SnGeRhVTe₆, sheet / PET-OMat-S (machine-learned potential) (remark: doubtful: the cell and its end members may not have kept one structure) / ΔE_mix vs. isostructural 2D Ge₂RhVTe₆ and 2D Sn₂RhVTe₆ 4.109 meV atom⁻¹